Computed values

tetragonal YLa3Sb2 [#115] / r2SCAN meta-GGA / mass density 6.34 g/cc / energy above the convex hull of competing phases 50 meV per atom / crystal binding energy relative to isolated atoms 4.51 eV atom⁻¹ / electronic density of states at the Fermi level N(EF) 0.96 per eV per atom
rhombohedral Th3YC2 [#160] / GGA-PBEsol / mass density 9.67 g/cc / electronic density of states at the Fermi level N(EF) 1.20 per eV per atom
trigonal Ag3Cs5Cl4 [#164], without spin polarization / vdW-DF3-opt2 / mass density 4.14 g/cc / electronic density of states at the Fermi level N(EF) 0.132 per eV per atom
orthorhombic Mo2HfB3 [#63] / r2SCAN meta-GGA / mass density 10.13 g/cc / energy above the convex hull of competing phases 47 meV per atom / crystal binding energy relative to isolated atoms 6.70 eV atom⁻¹ / electronic density of states at the Fermi level N(EF) 0.27 per eV per atom
rhombohedral Bi2PbCd [#166] / r²SCAN+rVV10 / mass density 9.99 g/cc / energy above the convex hull of competing phases 84 meV per atom / crystal binding energy relative to isolated atoms 2.30 eV atom⁻¹ / electronic density of states at the Fermi level N(EF) 0.56 per eV per atom
Bi4Re2O13 [P21] / r²SCAN+rVV10 / mass density 7.81 g/cc / energy above the convex hull of competing phases 9 meV per atom / crystal binding energy relative to isolated atoms 4.90 eV atom⁻¹
orthorhombic CdAgCa [#62] / GGA-PBEsol / mass density 6.17 g/cc / electronic density of states at the Fermi level N(EF) 0.47 per eV per atom
hexagonal MoNbB4 [#191] / vdW-DF3-opt2 / mass density 7.16 g/cc / energy above the convex hull of competing phases 81 meV per atom / electronic density of states at the Fermi level N(EF) 0.41 per eV per atom
tetragonal PdCa2H4 [#139] / r2SCAN meta-GGA / mass density 3.65 g/cc / energy above the convex hull of competing phases 4 meV per atom
trigonal Lu4NH4 [#164] / GGA-PBE / mass density 10.00 g/cc / energy above the convex hull of competing phases 33 meV per atom / crystal binding energy relative to isolated atoms 4.25 eV atom⁻¹ / electronic density of states at the Fermi level N(EF) 0.18 per eV per atom
orthorhombic Ta2CsO5F [#74] / r²SCAN+rVV10 / mass density 6.81 g/cc / energy above the convex hull of competing phases 53 meV per atom / crystal binding energy relative to isolated atoms 6.71 eV atom⁻¹
TaSiAs [P4/nmm] / r²SCAN+rVV10 / mass density 9.84 g/cc / energy above the convex hull of competing phases -50 meV per atom / crystal binding energy relative to isolated atoms 5.98 eV atom⁻¹ / electronic density of states at the Fermi level N(EF) 0.24 per eV per atom